| formula | space group | theory | computed E_gap [eV] |
|---|---|---|---|
| CaAg10Ga2 | Fmmm | r²SCAN | 0.00 |
| (NH4)2TcCl6 | Fm-3m | HSE06 | 3.05 |
| SrZrN2 | I4_1/amd | HSE06 | 0.74 |
| Mg3WO6 | R-3 | HSE06 | 4.83 |
| Na4PbO4 | P-1 | HSE06 | 2.82 |
| Li6CdIn | Amm2 | r²SCAN | 0.00 |
| BaCaN | R3m | r²SCAN+rVV10 | 0.00 |
| Li2Co12P7 | P-6 | r²SCAN | 0.00 |
| Y10Ge3Se7 | C2/m | HSE06 | 0.00 |
| SrMg2WN4 | Pmn2_1 | HSE06 | 3.89 |
| BaSr8Ca2 | C2/m | r²SCAN | 0.00 |
| RhPd2Ag | P4/mmm | HSE06 | 0.00 |